* AlGa3Sb3As (Amm2, No. 38): r2SCAN+rVV10 volume 27 Å³ per atom
* Ta3V3B4 (P2/m, No. 10): r2SCAN energy of formation -0.7 eV per atom
* NaYAgIn(110) surface (P4mm, No. 99), 10.3 Å film: PET-OMat-S (machine-learned potential) surface energy 0.6 J/m²
* L12 HfAl3(111) surface (Pm-3m, No. 221), 16.4 Å film: r2SCAN work function 4.4 eV
* BaMg2, (10-10) film, about 11 Å thick, with Na for the outermost Mg: PBEsol work function 2.4 eV
* Sc5Si3 (P63/mcm), Ti substituting for Sc (8-fold site), 10% Ti: LDA (remark: doubtful: the average over energy may be far from the value at the Fermi level itself, and can even change the other way) density of states within about 0.4 eV of the Fermi level 0.806 states/eV per atom
* Mo4SSeTe6 (Pm, No. 6), Fe_Mo (site 1 of 4), 1 in 8: LDA (remark: doubtful: it includes the strain energy of another functional's geometry) substitution energy 1.6 eV
* Ti3Hf2C2N3 (I4/mmm, No. 139): MACE-MPA-0 (machine-learned potential) energy of formation -1.4 eV per atom
* IrPtSi2 (P21/m, No. 11): LAK density of states within about 0.4 eV of the Fermi level 0.134 states/eV per atom
* SrCrO2 (P4/mmm, No. 123): PBE largest spin moment on one atom 2.903 μB
* In4Se3S (C2/m, No. 12): LDA (remark: doubtful: it includes the strain energy of another functional's geometry) energy of formation -0.5 eV per atom
* HfZrSnGeO8 (Pm, No. 6): PBEsol mean electronic relative permittivity 4.767, long-wavelength refractive index (mean over directions) 2.183
* MgZnNi4O8 (I-4, No. 82): LDA (remark: doubtful: the cell and its end members may not have kept one structure) energy of mixing from MgNi2O4 and ZnNi2O4 in the I41/a structure -1.535 meV/atom
* CsRbSiAs2 (Ima2), Sn substituting for As (8-fold site), 1 in 12: HSE06@PBE theoretical widest gap near the Fermi level 0.788 eV, theoretical gap between filled and empty levels 0.706 eV, net spin moment of the cell 1 μB, largest spin moment on one atom 0.162 μB
* In2SeS (P-3m1): PET-OMat-S+D3(BJ) (machine-learned potential) energy of formation -0.5 eV per atom
* Ga4Al2N3P3 (P3m1, No. 156), P_i^×, 36-atom cell: PBE+D4 (remark: doubtful: the moment doesn't fit the electron count, so bands are partly filled on this k-mesh) net spin moment of the cell 0.799 μB, largest spin moment on one atom 0.376 μB
* Ge5Si(100) surface (I-4m2, No. 119), 4.0 Å film, hydrogen-capped: PBE0@PBE ionization potential 5.7 eV
* Sn4SSeTe2 (P-1): r2SCAN volume 29 Å³ per atom
* NbS2(110) surface (P42/mnm, No. 136), 8.5 Å film: PBE density of states within about 0.2 eV of the Fermi level 0.671 states/eV per atom
* PtTe (R-3m, No. 166), sheet, 4 layers: r2SCAN+rVV10 work function 4.8 eV
* NiAl, (110) film, about 8 Å thick: PBEsol lattice constant a 2.862 Å, lattice constant b 4.047 Å, mean distance to the nearest neighbour 2.432 Å, height between the outermost atoms 6.228 Å
* Zr2InN (P63/mmc), Mo substituting for Zr, 1 in 16: r2SCAN substitution energy 2.4 eV
* Zn2SeTe(11-20) surface (P3m1, No. 156), 8.4 Å film: HSE06@PBE theoretical band gap 2.7 eV [observed: bulk ZnSe0.5Te0.5 (alloy, F-43m): band gap = 2.12 eV]
* In3AlO6 (Cm, No. 8): r2SCAN+D4 volume 12 Å³ per atom